DFT results

compound; symmetry; system; theory; remark; result
SrNb2Se6; P-31m; -; PBEsol; -; median optical transition energy E_med 1.532 eV
CdTiO3; Pnma; -; GW (G0W0@HSE06); -; median optical transition energy E_med 7.124 eV
Cd2Pb2SeTe3; Amm2; -; r2SCAN+rVV10; -; median optical transition energy E_med 3.880 eV
β-MoSi2; P6_222; -1.5% strain along [11-20], no Poisson relaxation; PBEsol; -; "median optical transition energy E_med 3.064 eV; elastic strain energy 4.354 meV per atom; σ_uniaxial (tensile > 0) -6.944 GPa"
Ba3ZnSe4; R-3c; +1.6% strain along [0001], no Poisson relaxation; PBEsol; -; "median optical transition energy E_med 5.174 eV; elastic strain energy 1.430 meV per atom; σ_uniaxial (tensile > 0) 1.003 GPa"
Se; Cmcm; -; r2SCAN+D3(BJ); -; median optical transition energy E_med 2.746 eV
ordered CdS0.8Se0.2; I4/m; +1% [001] uniaxial strain; mBJ; -; median optical transition energy E_med 5.523 eV
InAl5SbAs5; P3m1; -; PBEsol; -; median optical transition energy E_med 3.892 eV
Rb3ReO4; Imm2; +2.4% [001] uniaxial strain; PBEsol; doubtful; median optical transition energy E_med 6.638 eV
ordered In0.25Al0.75Se; P6_3mc; lattice fixed to that of InAl3Te4; rev-vdW-DF2; -; median optical transition energy E_med 4.244 eV
SiC; P3m1; +2.25% shear strain between [11-20] and [0001]; HSE06+BSE; -; median optical transition energy E_med 7.230 eV
ordered Cd0.8Zn0.2O; R3m; at p = 8 GPa; AK13; -; median optical transition energy E_med 6.257 eV
InSnO3; P-31m; -2.4% (0001) biaxial strain; HSE06+BSE; -; median optical transition energy E_med 5.646 eV
Ta2O5; C2/m; at p = 3 GPa; PBEsol; -; median optical transition energy E_med 6.455 eV
Li4CdN2; C2/m; +1.2% (0001) biaxial strain; HSE06+BSE; -; median optical transition energy E_med 4.192 eV
LiCa2AgCl6; R3; at p = 0.5 GPa; LAK; -; median optical transition energy E_med 9.960 eV